{"compound": "monoclinic Cr2GeTe3", "space_group": "#11", "method": "r2SCAN+rVV10", "density [g/cm³]": 6.28, "energy above competing phases [meV/atom]": 42, "cohesive energy [eV/atom]": 3.51, "states at Fermi level [per eV per atom]": 0.28}
{"compound": "orthorhombic Li2SiO3", "space_group": "#36", "method": "r²SCAN", "density [g/cm³]": 2.55, "energy above competing phases [meV/atom]": -42, "cohesive energy [eV/atom]": 5.46, "measured": "density = 2.54 g/cm³ (single crystal)"}
{"compound": "orthorhombic Ge2Se5", "space_group": "#20", "method": "r2SCAN+rVV10", "density [g/cm³]": 4.64, "energy above competing phases [meV/atom]": 31, "cohesive energy [eV/atom]": 3.32}
{"compound": "orthorhombic sodium iron selenide NaFeSe2", "space_group": "#70", "method": "r²SCAN", "density [g/cm³]": 3.75, "energy above competing phases [meV/atom]": 33, "cohesive energy [eV/atom]": 3.46}